cyclo-CH(CH₂CH₃)CH₂CH₂CH₂CH₂ adsorption structure on Rh(211)
functional: rev-vdW-DF2
length of the longest C-C bond within the adsorbed species: 1.55 angstrom

gaseous SiH2FCl⁻, doublet, anion of: chlorofluorosilane
functional: ωB97X-D3(BJ)
remark: the ion is at best metastable
r(Si-H) (center to ligand): 1.497 angstrom
silicon–fluorine distance: 1.705 angstrom
silicon–chlorine distance: 2.387 angstrom
angle between the Si–Cl and Si–F bonds: 166 degrees
angle between the Si–Cl and Si–H bonds: 91 degrees
angle between the Si–F and Si–H bonds: 97 degrees

isolated Mo(ads) at step B (triangular microfacet) of Ir(111)
functional: transition-state theory on RPBE with r²SCAN+rVV10's prefactor
remark: the same calculation in r2SCAN+rVV10 missed its lab check on barriers; the prefactor is assumed, and may be tenfold off
interlayer mass-transport rate per path, exchange mechanism, downward, at 25 °C: 4.9e+06 s⁻¹
interlayer mass-transport rate per path, exchange mechanism, downward, at 100 °C: 7.4e+07 s⁻¹
interlayer mass-transport rate per path, exchange mechanism, downward, at 250 °C: 1.7e+09 s⁻¹
interlayer mass-transport rate per path, exchange mechanism, downward, at 400 °C: 9.2e+09 s⁻¹

WC-type WC (325̄1) twin boundary
functional: r²SCAN
remark: not checked against measurements; a lower structure may exist
separation work with plain, relaxed crystal surfaces as the final state: 4.33 J m⁻²

an extra Ru atom in hydrogenated amorphous silicon, with 10% H, charge 0, mean over cells' lowest sites
functional: DD-PBE0 on r²SCAN geometries
remark: not checked against measurements; a learned potential made the glass; the glass settled further in some cells
solution energy (atomic Ru reference): -7.06 eV

AlMe2(OiPr) adsorbed on Si(100)-(2×1), with one OH and one H on each dimer, and every OH on the same side of the row, molecular adsorption, coverage 0.85 nm⁻²
functional: r²SCAN+rVV10
shortest bond length between an Al atom of the adsorbate and an O atom of the surface: 1.94 angstrom
min. d(H···O), H-bond with surface O-H as the donor: 1.63 angstrom
largest Δr(Al–O) upon adsorption: 0.061 angstrom
largest Δr(Al–C) upon adsorption: 0.021 angstrom

electron ionization of gaseous Zr(GeH₃)Cl₃ with neutral loss of ZrCl₃ to leave GeH₃⁺ and 2 free electrons
functional: ωB97M-V//ωB97X-D3(BJ)
remark: not checked against measurements
Eth (thermochemical, 0 K): 10.16 eV

pristine Cu(111), reaction aniline → NHPh* + H* (by N-H scission), 0.88 nm² periodic slab model
functional: rev-vdW-DF2//r²SCAN+rVV10
remark: r2SCAN+rVV10 missed its lab check on barriers
ΔE‡ (from the adsorbed state): 1.40 eV
energy of the transition state with respect to the separated reactants: 0.54 eV

slab model of the tetragonal Hf₀.₅Zr₀.₅O₂ (101) surface (P42/nmc, free-standing, 5 cation layers), 1×2 periodicity, adsorbate-free, plane-by-plane Hf/Zr alternation, hkl relative to a 3.6 × 3.6 × 5.2 Å cell
functional: r²SCAN+rVV10
remark: the same calculation in HSE06 missed its lab check; the k-mesh can miss a band edge
bulk-referenced ionization potential on the side with the higher vacuum level: 7.60 eV
E_vac − E_VBM(bulk) on the side with the lower vacuum level: 7.57 eV

neutral Rh atom interacting with a neutral Pt atom in vacuum, lowest state found, impact parameter b = 0, vs. Ecm
functional: scalar-relativistic LDA
remark: not checked against measurements; lacks spin-orbit coupling, which matters here
closest-approach distance at 1 eV: 1.747 angstrom
closest-approach distance at 3 eV: 1.699 angstrom
closest-approach distance at 10 eV: 1.586 angstrom
closest-approach distance at 30 eV: 1.419 angstrom
closest-approach distance at 100 eV: 1.186 angstrom

an isolated pair of neutral Ti and Ni atoms, lowest electronic state found, relative to the separate atoms
functional: scalar-relativistic PBE0
remark: not checked against measurements
potential energy of interaction with the atoms 1.8 Å apart: -1.029 eV

the aqueous cleavage of the Ge-Ge bond of GeH2(GeH3)-GeH3 (a cluster model of germanium) by acid hydrolysis with H3O⁺, 3 further explicit waters, etchant at 1 mol/L, direct path with no adduct
functional: ωB97M-V/C-PCM//B3LYP-D4
remark: this method missed its lab check; ωB97M-V's barriers for Ge and SiGe are far above those from measured etch rates
overall free-energy barrier ΔG‡ (25 °C, largest climb from the reactants or any earlier minimum): 205.5 kJ/mol
log10 of the per-bond transition state theory rate in s⁻¹ at 25 °C in 1 M etchant: -23.2

neutral Ne atom interacting with a neutral Sr atom in vacuum, different orbitals for different spins, lowest state found
functional: scalar-relativistic Hartree-Fock
remark: unlike r2SCAN's
net number of unpaired electrons at 0.9 Å: 2

an O vacancy in amorphous In-Ga-Zn oxide (In:Ga:Zn = 5:1:6), 162-atom sample no. 4
functional: r²SCAN + transition-state theory
remark: a learned potential made the glass; not checked against measurements
log D (base 10, D in cm²/s) for the +2 charge state at 100 °C: -19.0
log D (base 10, D in cm²/s) for the +2 charge state at 200 °C: -15.2
log D (base 10, D in cm²/s) for the +2 charge state at 300 °C: -12.7
log D (base 10, D in cm²/s) for the +2 charge state at 400 °C: -10.9

the reaction Ni(EtCp)2* + H* → Ni(EtCp)* + EtCpH* on Si-terminated NiSi2(111), EtCpH: 1-ethylcyclopentadiene
functional: RPBE//rev-vdW-DF2
remark: this method puts whole depositions too far uphill
surface reaction energy ΔE, each adsorbate in its own cell: -1.48 eV

BN (space group F-43m), Fe on B's site, charge +1, no free-carrier scattering, 1e20 defects/cm³
functional: r²SCAN + T-matrix and Boltzmann transport
remark: this method missed its lab check on dopants that give free carriers; the defect's scattering is probably a little low
average inverse relaxation time for phonon-defect scattering at 3 THz: 0.48 ns⁻¹
average inverse relaxation time for phonon-defect scattering at 4 THz: 2.0 ns⁻¹
average inverse relaxation time for phonon-defect scattering at 6 THz: 32 ns⁻¹
average inverse relaxation time for phonon-defect scattering at 8 THz: 550 ns⁻¹
average inverse relaxation time for phonon-defect scattering at 12 THz: 84 ns⁻¹
average inverse relaxation time for phonon-defect scattering at 16 THz: 93 ns⁻¹